First-principles data

Calculations on ZrSi5N8 (R-3m) with GGA-PBEsol yield a bulk modulus of 260 GPa. Calculations on rhombohedral InSc₃O₆ (R-3, rhombohedral) with GGA-PBE yield an elastic constant C33 of 235.2 GPa and an elastic constant C44 of 72.90 GPa. Calculations on rhombohedral Ti₆NbN₇ (R-3m, rhombohedral) (at 9 GPa) with GFN1-xTB (tight binding) yield a volume of 8.2 Å³/atom. Calculations on rhombohedral In₂AlGaO₆ (R3, rhombohedral) with MACE-MPA-0 (machine-learned potential) yield a volume of 11.0 Å³/atom. With GGA-PBE, we obtain for a two-dimensional crystal of MoTe₂ an energy of formation of -0.28 eV/atom. With r²SCAN, we obtain for hexagonal Hf₂Ti₂AlN₃ (P6₃/mmc, hexagonal) ((0001)-plane biaxial strain: -1%) a volume of 12.3 Å³/atom. Calculations on hexagonal TiSiC₂ (P6₃mc, hexagonal) with PET-OMat-S (machine-learned potential) (remark: without LO-TO splitting) yield a top optical phonon of 765 cm-1. Calculations on rhombohedral ScZnAlO₄ (R3m, rhombohedral) ((0001)-plane biaxial strain: -2.4%) with r²SCAN yield an energy relative to the unstrained cell of 13.48 meV/atom and a mean in-plane stress, positive in tension of -8.732 GPa. With LDA (VWN)+SOC, we obtain for a two-dimensional crystal of NbSSe (isotropic in-plane strain of +1.5%) a density of states within about 0.2 eV of the Fermi level of 0.925 states/eV per atom. With r²SCAN+rVV10, we obtain for a sheet of SnPt2S2Te3Se (+2.4% uniaxial strain along a shortest lattice vector, other dimensions held) (remark: doubtful) a hole mass (harmonic mean over directions) of 0.864 m_e. With HSE, we obtain for a sheet of SnSe2 (+1.5% biaxial strain in its plane) a calculated band gap of 1.53 eV. With PET-OMat-S (machine-learned potential), we obtain for cubic WS₃ (Pm-3m, cubic) an energy of formation of 0.00 eV/atom. Calculations on a two-dimensional crystal of W₂Se₃Te (isotropic in-plane strain of +0.8%) with GGA-PBE (remark: doubtful) yield an ionization energy of 4.80 eV. With PBE+D3, we obtain for monoclinic Na₂CO₃ (+1% uniaxial deformation along [001]) a calculated smallest direct gap of 4.112 eV. Calculations on tetragonal NaCsSe (P4/nmm, tetragonal) with B3LYP yield a calculated smallest direct gap of 2.832 eV. Calculations on Sn3S4Se2 (P3m1) (+1.2% biaxial strain in the (0001) plane) with MACE-MPA-0+D3(BJ) (machine-learned potential) yield an energy relative to the unstrained cell of 3.119 meV/atom and a mean in-plane stress, positive in tension of 1.713 GPa. With GGA-PBE, we obtain for monoclinic TaW₃Si₈ (C2/m, monoclinic) (+3% strain along the [100] axis, no transverse cell relaxation) a density of states within about 0.4 eV of the Fermi level of 0.232 states/eV per atom, an energy relative to the unstrained cell of 17.47 meV/atom and a uniaxial stress, positive in tension of 12.94 GPa. Calculations on monoclinic Mg₂GeSnN₄ (Pc, monoclinic) ((001)-plane biaxial strain: -1%) with GGA-PBE yield a mean electron mass of 0.20 m_e. With BLYP, we obtain for cubic MnTi₂O₄ (+1.5% strain along the [110] axis, no transverse cell relaxation) a calculated band gap of 0.00 eV. Calculations on hexagonal WMoTe₄ (P-6m2, hexagonal) with GLLB-SC yield a mean electron mass of 0.48 m_e. With revTPSS, we obtain for W3Ta (P2/m) a density of states within about 0.2 eV of the Fermi level of 0.345 states/eV per atom and a mean Fermi velocity of 7.683 10⁵ m/s. With rev-vdW-DF2, we obtain for orthorhombic Pb₂SiC (Pmm2, orthorhombic) (-2.4% uniaxial deformation along [001]) a volume of 23.2 Å³/atom. Calculations on α-TiPd (+4.5% uniaxial deformation along [010]) with GGA-PBE yield a lowest optical phonon at the zone centre (negative if imaginary) of 78.69 cm⁻¹. With HSE06@PBE, we obtain for monoclinic Mg₄As₂BrCl (P2/m, monoclinic) (remark: doubtful: the cell's symmetry or starting geometry may have kept it from a lower structure) a calculated smallest direct gap of 1.370 eV.